Within HSE06 hybrid DFT, the Ga_Al–N_i complex in AlN (aluminium nitride) (charge +1, spin 1, about Cs symmetry, nucleus: N with 1 N at 1.27 Å, 1 Al at 1.90 Å and 1 Ga at 1.96 Å, part of the defect and with the most spin) is found to have a principal ¹⁴N hyperfine value (smallest in size) of 8.86 MHz, a principal ¹⁴N hyperfine value (middle in size) of -13.0 MHz, a principal ¹⁴N hyperfine value (largest in size) of 37.4 MHz and a core-polarization part of the isotropic ¹⁴N hyperfine coupling of -23.2 MHz.